DFT results

[r2SCAN meta-GGA] Ba2LuAg5S6 in C2/m: E_form = -1.22 eV atom⁻¹